Computed values

Cr2O5 (space group P1, triclinic) was studied in r2SCAN+U, where its mass per unit volume equals 2.64 g/cc and its E_compound − E_competing phases equals 176 meV atom⁻¹.
Within r²SCAN, Ba2AuInO4 (space group P4/mmm, tetragonal) is found to have a mass per unit volume of 7.32 g/cc and a cohesive energy (E_coh) of 4.76 eV per atom.